First-principles data

When Hg2Zn3Se4Te in R3m (-1% biaxial strain in the (0001) plane) is calculated with DFT-HSE06, the calculated E_gap is 0.62 eV.
When SnCa3F2 in Cmcm, no. 63 (+0.8% biaxial strain in the (001) plane) is calculated with PBE0+SOC, the calculated E_gap is 2.07 eV.
We ran DFT-HSE06 on VRh in P2/m (-1% biaxial strain in the (001) plane) and found that its calculated E_gap is 0.00 eV.
When ZrAl in P4/nmm, no. 129 (on the lattice of MgZr) is calculated with vdW-DF-cx, the calculated E_gap is 0.00 eV. When unstrained ZrAl (Cmcm) is measured, the band gap is 0 eV (metallic, no gap).